First-principles data

slab model of the monoclinic ZrO2 (-111) surface (P21/c, free-standing, 8 cation layers), in-plane lattice constants optimized, areas taken before relaxation, unpassivated by r²SCAN+rVV10 (remark: this method missed its lab check) => (d_1,2 − d_bulk)/d_bulk for cation planes numbered from the surface (mean over both sides of the slab) 0.8 %, (d_2,3 − d_bulk)/d_bulk for cation planes numbered from the surface (mean over both sides of the slab) 0.5 %, (d_3,4 − d_bulk)/d_bulk for cation planes numbered from the surface (mean over both sides of the slab) 0.5 %, (d_4,5 − d_bulk)/d_bulk for cation planes numbered from the surface (mean over both sides of the slab) 0.4 %
a free-standing (011) film of 8 cation layers cut from monoclinic (P21/c) HfO2, with 1 H2O taken up on each face per 37 Å² cell by r²SCAN+rVV10 (remark: not checked against measurements) => (d_1,2 − d_bulk)/d_bulk for cation planes numbered from the surface (mean over both sides of the slab) -8.1 %, (d_2,3 − d_bulk)/d_bulk for cation planes numbered from the surface (mean over both sides of the slab) 2.8 %, (d_3,4 − d_bulk)/d_bulk for cation planes numbered from the surface (mean over both sides of the slab) -1.4 %, (d_4,5 − d_bulk)/d_bulk for cation planes numbered from the surface (mean over both sides of the slab) 0.9 %